Calculated properties

1. bare C54-TiSi2(001), surface Ti atom (bonded to 4 Si, and to O of the adsorbate; 0.2 Å above the adsorbate-free surface's top heavy atom) beside reacted O3 (split into 3 × O (on Si and Ti)), coverage 0.64 per nm²: r2SCAN+rVV10 (remark: the thin slab distorts; the surface is metastable, as it has a lower form; other products may be lower) shortest bond length Ti-Si 2.48 Å, longest bond length Ti-Si 2.69 Å, bond length Ti-O (to the adsorbate) 1.86 Å